Simulation summary

[r2SCAN] CsTcF5 (Imma): total magnetic moment per atom = 0.00 μ_B/atom